zinc cobalt selenide (ZnCo2Se4) (Fd-3m, cubic) | r2SCAN | hole polaron effective mass: 2.8 mₑ
NaY(PO4)F (C2/m, monoclinic), O_F center | r2SCAN with HSE06 band edges (remark: further charges may be stable) | no-phonon line energy for electron trapping by the defect in charge state 0: 5.22 eV | relaxation energy E_rel (electron capture, initial charge 0): 1.59 eV | mean phonon energy ħω for electron capture at q = 0: 49 meV | free-to-bound emission peak (radiative electron capture, initial q = 0): 3.63 eV | free-to-bound emission linewidth at 300 K (electron capture in charge state 0): 0.76 eV
Ce2GeNbN5 (Cmc21, orthorhombic) | r2SCAN | average Bader charge of Ce: 1.91 e | average Bader charge of Ge: 1.99 e | average Bader charge of Nb: 2.26 e | average Bader charge of N: -1.61 e
lanthanum iridium tin germanide (La3IrSn3Ge2) (P-62m, hexagonal) | r2SCAN | magnitude of e²qQ/h at the Ir site: 117 MHz | highest-frequency Ir NQR line: 58.3 MHz
barium lanthanum oxide (Ba3LaO4) (Pmn21, orthorhombic) | r2SCAN | number of 5p electrons per barium atom in filled states: 5.9 | centre of gravity of the occupied Ba 5p states with respect to the top of the valence band: -13.78 eV | number of 5d electrons per lanthanum atom in filled states: 1.3 | centre of gravity of the occupied La 5d states with respect to the top of the valence band: -4.23 eV | number of 4f electrons per lanthanum atom in filled states: 0.2 | centre of gravity of the occupied La 4f states with respect to the top of the valence band: -3.77 eV
strontium iridium silver nitride (Sr2IrAgN) (P4/mmm, tetragonal), 193Ir Mössbauer spectrum | r2SCAN | electric quadrupole splitting at the iridium nucleus: -8.27 mm/s | Ir-site Vzz: -53.6 ×10²¹ V/m² | asymmetry parameter η of the Ir EFG tensor: 0.00
SrCaSn (Pnma), Mn on Ca's site, in the growth that favours it most | r2SCAN with HSE06 band edges | defect formation energy at the valence band maximum (q = 0): 0.55 eV
intermetallic LaAg3Au (I4mm, tetragonal) | r2SCAN | magnitude of e²qQ/h at the Au site: 363 MHz | highest-frequency Au NQR line: 181 MHz
Y3AuS (Pnma) | r2SCAN+rVV10 | Au-site Vzz: -22.3 ×10²¹ V/m² | asymmetry parameter η of the Au EFG tensor: 0.82 | magnitude of e²qQ/h at the Au site: 295 MHz | highest-frequency Au NQR line: 163 MHz
Ni9IrPt2 (P4/mmm) | r2SCAN | Ir-site Vzz: -1.10 ×10²¹ V/m² | asymmetry parameter η of the Ir EFG tensor: 0.00 | magnitude of e²qQ/h at the Ir site: 21.7 MHz | highest-frequency Ir NQR line: 10.8 MHz
EuMgH4 (Cmc21) | r2SCAN+U | TC: 9.2 K | T_MFA: 13 K | Curie-Weiss temperature θCW: 13 K | spin-wave bandwidth: 1.5 meV | magnon stiffness constant D: 3.0 meV Å² | Aex: 0.12 pJ/m
Cu2GeTe3(010) (Imm2)/Pb2ZrTiO6(100) (I4mm) [perovskite (110)] interface | r2SCAN+rVV10 (remark: this method failed a lab check: work of separation) | ideal work of separation (W_sep): 0.36 J m⁻²
intermetallic BaMgAu2Al2 (P-3m1, trigonal), 197Au Mössbauer spectrum | r2SCAN | electric quadrupole splitting at the gold nucleus: 1.12 mm/s | Au-site Vzz: 10.6 ×10²¹ V/m² | asymmetry parameter η of the Au EFG tensor: 0.00
silver cadmium aluminum telluride (AgCdAlTe3) (Cm, monoclinic) | r2SCAN+rVV10 | Ag RMS displacement per axis at 0 K: 0.054 Å | Cd RMS displacement per axis at 0 K: 0.049 Å | Al RMS displacement per axis at 0 K: 0.056 Å | Te RMS displacement per axis at 0 K: 0.043 Å
La2IrGa8 (P4/mmm) | r2SCAN | magnitude of e²qQ/h at the Ir site: 58.1 MHz | highest-frequency Ir NQR line: 29.0 MHz
L12 Mn3Ge (Pm-3m) | r2SCAN with spin–orbit coupling | μ_orb of Mn (spins ∥ c): 0.011 μ_B | orbital moment per Mn atom (M ∥ a): 0.009 μ_B